First-principles data

At the DFT-PBEsol level, Ge2AsSe (R-3m) shows a ρ_calc of 6.20 g/cm^3, a ΔE vs. competing phases of 76 meV per atom and a N(EF) of 0.54 per eV per atom.
According to r2SCAN+rVV10, zinc indium tin arsenide (ZnIn2SnAs4) (I-4) has a heat of formation of -0.30 eV/atom.
At the r2SCAN with the gap of HSE06, with independent particles level, lutetium scandium hafnium oxide (Lu2Sc2Hf3O12) (P-1) shows a largest principal refractive index in the long-wavelength limit of 2.02 and a Wemple–DiDomenico oscillator energy of 10.6 eV.
At the r2SCAN+rVV10 level, the (10-10) face of bismuth trisulfide (Bi2S3) (P63mc) shows a surface energy of 0.49 J/m^2.
At the DFT-PBEsol level, half-Heusler CuMgSb (F-43m) shows a heat of formation of -0.29 eV/atom.
According to Meep, on r2SCAN, BaMgSn intermetallic (P4/nmm) has a wire-grid extinction ratio (ER) at λ = 365 nm of 33.7 dB and a WGP transmittance at 365 nm of 67 %.
At the a model fitted to full electron-phonon transport (PBEsol, on bands fitted to HSE06's, with spin-orbit coupling) level, Bi2OSe2 (P4/nmm) (carriers: holes) shows an optimal orientation-averaged p-type S²σ from a model fitted to full e-ph matrix elements of 33 μW/(cm K²).
According to DFT-PBEsol, Co3Ni7 (C2/m) has an average phonon-limited current spin polarization of 93 %, a maximum spin polarization of the phonon-limited current over all directions of 95 %, a magnitude of the average transport spin polarization (electron–phonon scattering only) of 93 % and a phonon-limited resistivity along the most conductive direction at 300 K of 1.93 micro-ohm cm.
At the r2SCAN, without spin-orbit coupling, averaged at 300 K, over all directions level, MgSeO4 (Cmcm) shows a mean hole effective mass mh* of 2.39 mₑ.
According to r2SCAN+rVV10, thallium bismuth tungsten oxide (TlBiW2O8) (I-4) has a heat of formation of -1.95 eV/atom.
According to a calculation of the electrons' pair interaction (RPA screening on LDA's bands), B6Cr2SiV2 (Cmmm) has a screened Coulomb interaction parameter μ of 0.34.
At the DFT (r2SCAN) level, rock-salt ZrN (Fm-3m) shows a ρ_calc of 7.25 g/cm^3, a ΔE vs. competing phases of 16 meV per atom, an atomisation energy per atom of 7.17 eV/atom and a N(EF) of 0.32 per eV per atom. In the lab, it shows a density of 7.3 g/cm³ (rocksalt, X-ray density) and a cohesive energy of 7.48 eV per atom (NaCl type).
According to DFT (r2SCAN), the (51-1) surface of Pd8Pt2Ga (C2/m) has an electron work function of 5.20 eV.
According to hybrid DFT (HSE06), GePbSe3Sn (P3m1) has a calculated band gap of 0.38 eV.
At the DFT (r2SCAN) level, lithium magnesium chloride (Li6MgCl8) (P-42m) shows a V/N of 21.9 Å3/atom.
According to DFT (r2SCAN), iron nickel silicide (Fe2NiSi6) (Immm) has a calculated band gap of 0.00 eV.
At the r2SCAN+U level, gold tungsten oxide (Au4WO5) (I4) shows a ρ_calc of 11.40 g/cm^3.
At the r2SCAN+U level, calcite-type chromium(III) borate (temperature: 300) (remark: without scattering by spins) shows a largest principal value of the r2SCAN+U BTE lattice thermal conductivity tensor at 300 K of 50.98 W m-1 K-1, an average lattice thermal conductivity of the isotopically pure crystal at 300 K (BTE, r2SCAN+U) of 50.56 W m-1 K-1, a lattice thermal conductivity along the a axis at 300 K from the Boltzmann transport equation with r2SCAN+U of 50.98 W m-1 K-1, a b-axis lattice thermal conductivity κl at T = 300 K from Boltzmann transport theory at the r²SCAN+U level of 50.98 W m-1 K-1 and a c-axis lattice thermal conductivity at 300 K from the Boltzmann transport equation with r2SCAN+U of 46.41 W m-1 K-1.
At the linear response in r2SCAN level, yttrium scandium oxide (YSc7O7) (F-43m) (spin-orbit: if heavy) shows a λ of 0.87.
According to DFT (r2SCAN), yttrium orthoniobate (YNbO4) (P2/c) has a static relative permittivity of 16.6.
According to r2SCAN+U, magnesium vanadium oxide (MgVO2) (P4/mmm) has a ρ_calc of 4.56 g/cm^3 and a ΔE vs. competing phases of 19 meV per atom.
According to r2SCAN+D4, niobium(IV) selenide (NbSe2) (R-3m) has a heat of formation of -0.96 eV/atom.
At the DFT-PBEsol level, hafnium tungsten nitride (HfWN3) (R-3) shows a heat of formation of -0.94 eV/atom.
At the DFT (r2SCAN) level, ordered CdSe0.5S0.5 (Pna21) shows a ρ_calc of 5.15 g/cm^3, a ΔE vs. competing phases of 2 meV per atom and an atomisation energy per atom of 2.69 eV/atom.
At the DFT (r2SCAN) level, Fe7Ga12Al12 intermetallic (Pm-3) shows a largest atom-resolved magnetic moment of 0.64 μ_B, a saturation magnetization of 0.00 T and an E(lowest non-FM order) − E(FM) of -2 meV per magnetic atom.
According to DFT (r2SCAN), the (10-1) face of Ac2S2Te3 (C2) has a surface energy of 0.28 J/m^2.
According to DFT (r2SCAN), scandium cobalt aluminum boride (ScCoAlB6) (Pmma) has a net magnetization of 0.00 μB per atom.
At the DFT (r2SCAN) level, tungsten nickel boride (WNiB2) (Pnma) shows a ρ_calc of 12.07 g/cm^3, a ΔE vs. competing phases of 32 meV per atom, an atomisation energy per atom of 6.59 eV/atom and a N(EF) of 0.22 per eV per atom.
At the HSE06+D3 level, zinc diazide (Zn(N3)2) (P21/c) shows a heat of formation of 0.44 eV/atom. When Zn(N3)2 (phase not stated) is measured, the formation enthalpy is 52 kcal/mol (298.15 K).
According to r2SCAN+rVV10, Br4Cl2ErLi2Rb (C2) (remark: 4f moments left out) has a net magnetization of 0.00 μB per atom.
According to DFT (r2SCAN), the (021) surface of MoB2O6 (C2) (remark: perhaps lowered by a distortion) has a surface energy of 0.33 J/m^2.
According to DFT (r2SCAN), L12 Pd3Ti (Pm-3m) has a current spin polarization P (majority minus minority) of 0.00 %, a minimum plasma frequency over all directions of 2.63 eV, a maximum plasma frequency over all directions of 2.63 eV, a resistivity scaling figure of merit ρ0 × λ of 32.0 10⁻¹⁶ Ω m², a minimum ρλ over the transport axes of 32.0 10⁻¹⁶ Ω m² and a product of bulk resistivity and mean free path along the least favourable axis of 32.0 10⁻¹⁶ Ω m².